CCl4 (I-42m) by r²SCAN+D3(BJ) -> electron effective mass m* 1.59 mₑ
ordered ZnAs0.75P1.25 (P1) by DFT-r2SCAN -> electron effective mass m* 0.51 mₑ
Ag1 I6 In2 Y1 (R3), using the KYIn2I6 cell parameters by DFT-HSE06 -> electron effective mass m* 1.77 mₑ
Cu3 S3 Ta1 Te1 (R3m) by DFT-r2SCAN -> electron effective mass m* 1.16 mₑ